| formula | space group | theory | D(E) averaged from about 0.2 eV below to about 0.2 eV above EF [states/eV per atom] |
|---|---|---|---|
| ScAuPd4 | F-43m | rev-vdW-DF2+U+SOC | 0.606 |